Crystal & Case & Theory & Remark & E$_t$ − E$_v$ (0/-1), 4H-SiC [eV] & E$_t$ − E$_v$ (-1/-2), 4H-SiC [eV] \\
\hline
Si on C's site near the interface of nitrided SiO2 on the polar faces of 4H-SiC & 0.4 Å into the 4H-SiC from interface 2, the C face, (000-1), of 4H-SiC against nitrided SiO2, at a site bonded to 1 O + 3 Si & HISS & one site in one model; one charge is only metastable; a charge may be bound only by the small cell; the same calculation in HSE06 missed its lab check & 4.17 & 4.48 \\